First-principles data

α-quartz SiO$_{2}$ in P3$_{2}$21, iron dopant on a silicon site, charge -2, spin 2, about C2 symmetry, nucleus: O with 2 Si at 1.59 to 1.63 Å, 4.44 Å from the atom with the most spin, mean of 2 alike by DD-PBE0 on HSE06 geometries -> isotropic ¹⁷O HFCC -0.60 MHz, ¹⁷O dipolar hyperfine coupling T (A∥ = a$_{iso}$ + 2T) -0.14 MHz, ¹⁷O quadrupolar coupling constant C$_{Q}$ -5.29 MHz, ∫(ρ↑ − ρ↓) dV over the atom's Voronoi cell 0.002 electrons
m-HfO$_{2}$, interstitial molybdenum, charge +2, spin 1, about Ci symmetry, nucleus: O with 4 Hf at 2.18 to 2.44 Å and 1 Mo at 2.37 Å, 2.37 Å from the atom with the most spin, mean of 2 alike by DD-PBE0 on HSE06 geometries (remark: the ground state is unsure) -> isotropic ¹⁷O HFCC 0.78 MHz, ¹⁷O dipolar hyperfine coupling T (A∥ = a$_{iso}$ + 2T) 1.00 MHz, ¹⁷O quadrupolar coupling constant C$_{Q}$ -3.31 MHz, ∫(ρ↑ − ρ↓) dV over the atom's Voronoi cell 0.014 electrons
InGaZnO$_{4}$ in P2/m, native gallium interstitial, Ga and Zn ordered in rows, charge +2, spin 1/2, about Cs symmetry, nucleus: O with 2 Ga at 1.93 to 2.03 Å and 2 In at 2.27 Å, 3.07 Å from the atom with the most spin by r2SCAN on HSE06 geometries (remark: this charge is never the stable one; in a test radical the isotropic part was over 25% off the all-electron value) -> isotropic ¹⁷O HFCC -79.2 MHz, ¹⁷O dipolar hyperfine coupling T (A∥ = a$_{iso}$ + 2T) -9.68 MHz
ZnO, nitrogen dopant on an oxygen site, charge +1, spin 1, about C1 symmetry, nucleus: O with 4 Zn at 1.96 to 1.99 Å, 3.12 Å from the atom with the most spin by HSE06 (remark: this charge is never the stable one) -> isotropic ¹⁷O HFCC -3.49 MHz, ¹⁷O dipolar hyperfine coupling T (A∥ = a$_{iso}$ + 2T) -3.63 MHz, ¹⁷O quadrupolar coupling constant C$_{Q}$ -0.64 MHz, η$_{EFG}$ 0.65, ∫(ρ↑ − ρ↓) dV over the atom's Voronoi cell 0.038 electrons, local s-channel spin population (PAW-sphere projection) 0.001 electrons
α-Al$_{2}$O$_{3}$ in R$\bar{3}$c, pair made of a nitrogen dopant on an oxygen site and a carbon dopant on an oxygen site, charge +2, spin 1/2, about C1 symmetry, nucleus: O with 1 C at 1.49 Å and 3 Al at 1.87 to 2.09 Å, 1.49 Å from the atom with the most spin by r2SCAN on HSE06 geometries (remark: in a test radical the isotropic part was over 25% off the all-electron value) -> isotropic ¹⁷O HFCC -13.9 MHz, ¹⁷O dipolar hyperfine coupling T (A∥ = a$_{iso}$ + 2T) -9.67 MHz